First-principles data

According to DFT (PBEsol), Si₂Ge₃C (Imm2, orthorhombic) (+0.5% (001) biaxial strain) (remark: without LO-TO splitting) has an ω_max(Γ) of 641 1/cm.